Calculated properties

Calculations on gaseous Ti(MeCp)Cl3⁻ (doublet, anion of: trichloro(methylcyclopentadienyl)titanium) with ωB97X-D3(BJ) yield a smallest Cl-Ti-MeCp angle of 112 degrees and a largest Cl-Ti-MeCp angle of 120 degrees.